Calculated properties

Formula; Case; Theory; Remark; Screening function (0.35 Å apart); Screening function (0.4 Å apart); Screening function (0.45 Å apart); Screening function (0.5 Å apart); Screening function (0.6 Å apart); Screening function (0.7 Å apart)
neutral N atom interacting with a neutral Ar atom in vacuum; pair potential normalized to the Coulomb repulsion of the bare nuclei, lowest electronic state obtained; scalar-relativistic r2SCAN; not checked against measurements; 0.166; 0.137; 0.115; 0.0984; 0.0727; 0.0500